When an ordered monolayer of the alkyne C6H10 (R-C≡CH → RCC* + ½ H2, R = butyl) on bare Co(0001) (4.76 molecules per nm², 1 per cell) is calculated with r2SCAN+rVV10 on rev-vdW-DF2 geometries (remark: not checked against measurements), the reaction energy per molecule relative to the uncoated surface and gas-phase molecules (negative = favorable) is -2.24 eV and the work function Φ of the uncoated substrate is 5.10 eV.

We ran rev-vdW-DF2 on an ordered monolayer of the phosphonic acid C6H7O3P (R-PO(OH)2 → RPO3H* + ½ H2, R = phenyl) on clean W(110) (coverage 4.04 molecules nm⁻², 2 per surface cell) (remark: not checked against measurements) and found that its reaction energy per molecule relative to the uncoated surface and gas-phase molecules (negative = favorable) is -3.04 eV, its monolayer formation energy per unit area from the uncoated surface and the gas (negative if favourable) is -12.3 eV/nm² and its work function Φ of the uncoated substrate is 5.07 eV.

We ran BEEF-vdW on rev-vdW-DF2 geometries on an ordered monolayer of the carboxylic acid C3H6O2 (R-COOH → RCOO* + ½ H2, R = ethyl) on bare (100) surface of TiN (coverage 3.2 molecules nm⁻², 2 per surface cell) (remark: not checked against measurements) and found that its reaction energy per molecule relative to the uncoated surface and gas-phase molecules (negative = favorable) is -2.15 eV and its work function Φ of the uncoated substrate is 3.14 eV.

When an ordered monolayer of the thiol C7H8S (R-SH → RS* + H*, R = benzyl, H* on a surface anion) on bare monoclinic HfO2(-111) (4.58 molecules per nm², 2 per cell) is calculated with rev-vdW-DF2 (remark: not checked against measurements; protons moved, so the layer isn't quite the equation's product), the reaction energy per molecule relative to the uncoated surface and gas-phase molecules (negative = favorable) is -1.54 eV and the monolayer formation energy per unit area from the uncoated surface and the gas (negative if favourable) is -7.0 eV/nm².

When an ordered monolayer of the silanetriol C2H8O3Si (O-H* + R-Si(OH)3 → O-Si(OH)2R* + H2O, R = ethyl) on (0001)-oriented β-Si3N4 functionalized with OH (6.0 nm⁻²) and NH (6.0 nm⁻²) (coverage 2 molecules nm⁻², 1 per surface cell) is calculated with rev-vdW-DF2 (remark: not checked against measurements; the silanes aren't cross-linked), the reaction energy per molecule relative to the uncoated surface and gas-phase molecules (negative = favorable) is -0.79 eV and the monolayer formation energy per unit area from the uncoated surface and the gas (negative if favourable) is -1.6 eV/nm².

When an ordered monolayer of the carboxylic acid C12H24O3 (R-COOH → RCOO* + H*, R = 11-hydroxyundecyl, H* on a surface anion) on alpha-phase Al2O3 with a clean exposed (0001) plane (coverage 5.11 molecules nm⁻², 1 per surface cell) is calculated with optB88-vdW on rev-vdW-DF2 geometries (remark: not checked against measurements), the reaction energy per molecule relative to the uncoated surface and gas-phase molecules (negative = favorable) is -3.57 eV.

We ran r2SCAN+rVV10 on rev-vdW-DF2 geometries on an ordered monolayer of the carboxylic acid C13H23F3O2 (R-COOH → RCOO* + ½ H2, R = 12,12,12-trifluorododecyl) on clean Cu(111) (coverage 3.64 molecules nm⁻², 1 per surface cell) (remark: not checked against measurements) and found that its reaction energy per molecule relative to the uncoated surface and gas-phase molecules (negative = favorable) is -1.77 eV and its work function Φ of the uncoated substrate is 4.95 eV.

We ran rev-vdW-DF2 on an ordered monolayer of the carboxylic acid C13H26O2 (R-COOH → RCOO* + ½ H2, R = dodecyl) on clean Au(111) (coverage 5.49 molecules nm⁻², 2 per surface cell) (remark: not checked against measurements; without the herringbone reconstruction) and found that its reaction energy per molecule relative to the uncoated surface and gas-phase molecules (negative = favorable) is -0.73 eV, its monolayer formation energy per unit area from the uncoated surface and the gas (negative if favourable) is -4.0 eV/nm² and its work function Φ of the uncoated substrate is 5.47 eV.

We ran optB88-vdW on rev-vdW-DF2 geometries on an ordered monolayer of C6H6O (R-OH → RO* + H*, R = phenyl, H* on a surface anion) on bare (111) surface of Cu2O (coverage 4.84 molecules nm⁻², 3 per surface cell) (remark: not checked against measurements; a non-stoichiometric surface may be more stable; not every molecule is bonded to the surface; protons moved, so the layer isn't quite the equation's product; includes a rearrangement of the surface) and found that its reaction energy per molecule relative to the uncoated surface and gas-phase molecules (negative = favorable) is -1.40 eV.

We ran BEEF-vdW on rev-vdW-DF2 geometries on an ordered monolayer of the thiol C12H23F3S (R-SH → RS* + ½ H2, R = 12,12,12-trifluorododecyl) on bare Ru(0001) (4.54 molecules per nm², 2 per cell) (remark: not checked against measurements) and found that its reaction energy per molecule relative to the uncoated surface and gas-phase molecules (negative = favorable) is -2.46 eV and its work function Φ of the uncoated substrate is 5.23 eV.

When an ordered monolayer of the amine C4H11N (R-NH2 → RNH2*, R = butyl) on clean Mo(110) (coverage 4.09 molecules nm⁻², 2 per surface cell) is calculated with optB88-vdW on rev-vdW-DF2 geometries (remark: not checked against measurements), the reaction energy per molecule relative to the uncoated surface and gas-phase molecules (negative = favorable) is -1.42 eV.

When an ordered monolayer of the phosphonic acid C18H39O3P (R-PO(OH)2 → RPO3H* + H*, R = octadecyl, H* on a surface anion) on bare monoclinic ZrO2(-111) (2.25 molecules per nm², 1 per cell) is calculated with optB88-vdW on rev-vdW-DF2 geometries (remark: not checked against measurements; protons moved, so the layer isn't quite the equation's product), the reaction energy per molecule relative to the uncoated surface and gas-phase molecules (negative = favorable) is -5.39 eV.

When an ordered monolayer of the aminosilane C10H17NSi (O-H* + R-SiMe2(NMe2) → O-SiMe2R* + HNMe2, R = phenyl) on α-quartz SiO2(0001) slab with a geminal hydroxyl coverage of 9.7 OH/nm² (coverage 1.95 molecules nm⁻², 2 per surface cell) is calculated with optB88-vdW on rev-vdW-DF2 geometries (remark: not checked against measurements), the reaction energy per molecule relative to the uncoated surface and gas-phase molecules (negative = favorable) is -1.10 eV.

When an ordered monolayer of the thiol C12H26S (R-SH → RS* + H*, R = dodecyl, H* on a surface anion) on unmodified WO3(001) in the monoclinic phase (coverage 1.84 molecules nm⁻², 1 per surface cell) is calculated with optB88-vdW on rev-vdW-DF2 geometries (remark: not checked against measurements; protons moved, so the layer isn't quite the equation's product), the reaction energy per molecule relative to the uncoated surface and gas-phase molecules (negative = favorable) is -2.20 eV.

When an ordered monolayer of the thiol C6H6S (R-SH → RS* + ½ H2, R = phenyl) on bare Ag(111) (3.47 molecules per nm², 1 per cell) is calculated with r2SCAN+rVV10 on rev-vdW-DF2 geometries (remark: not checked against measurements; without the metal adatoms that real thiolates bind), the reaction energy per molecule relative to the uncoated surface and gas-phase molecules (negative = favorable) is -1.19 eV.

We ran r2SCAN+rVV10 on rev-vdW-DF2 geometries on an ordered monolayer of the carboxylic acid C5H10O2 (R-COOH → RCOO* + H*, R = butyl, H* on a surface anion) on bare anatase TiO2(101) (5.17 molecules per nm², 2 per cell) (remark: not checked against measurements; protons moved, so the layer isn't quite the equation's product) and found that its reaction energy per molecule relative to the uncoated surface and gas-phase molecules (negative = favorable) is -1.63 eV.

When an ordered monolayer of the thiol C4H10S (R-SH → RS* + ½ H2, R = butyl) on bare Rh(111) (4.6 molecules per nm², 2 per cell) is calculated with rev-vdW-DF2 (remark: not checked against measurements), the reaction energy per molecule relative to the uncoated surface and gas-phase molecules (negative = favorable) is -2.20 eV, the monolayer formation energy per unit area from the uncoated surface and the gas (negative if favourable) is -10.1 eV/nm² and the work function Φ of the uncoated substrate is 5.46 eV.

We ran BEEF-vdW on rev-vdW-DF2 geometries on an ordered monolayer of the alkene C6H12 (Ge-H* + R-CH=CH2 → Ge-CH2CH2R*, R = butyl) on Ge(100)-(2×1), with one H on each dimer atom (3.13 molecules per nm², 1 per cell) (remark: not checked against measurements) and found that its reaction energy per molecule relative to the uncoated surface and gas-phase molecules (negative = favorable) is -1.35 eV.

When an ordered monolayer of the phosphonic acid C4H11O3P (R-PO(OH)2 → RPO3H* + ½ H2, R = butyl) on clean Ta(110) (coverage 4.35 molecules nm⁻², 1 per surface cell) is calculated with r2SCAN+rVV10 on rev-vdW-DF2 geometries (remark: not checked against measurements), the reaction energy per molecule relative to the uncoated surface and gas-phase molecules (negative = favorable) is -3.54 eV and the work function Φ of the uncoated substrate is 5.01 eV.